With r2SCAN, we obtain for monoclinic Nb2HfO6 in C2/c, No. 15 a cell volume per atom of 12.0 Å³ per atom.
Calculations on monoclinic Zr3Ti2VPd2 in C2, No. 5 with r2SCAN yield a cell volume per atom of 17.8 Å³ per atom.
With N12, we obtain for tetragonal MgSn3N4 in I4/mmm, No. 139 a cell volume per atom of 12.5 Å³ per atom.
Calculations on monoclinic BaAgNiAl5 in C2/m, No. 12 (ε_[010] = +1.5%, uniaxial) with PET-MAD-S 1.6 (machine-learned potential) yield a cell volume per atom of 19.7 Å³ per atom.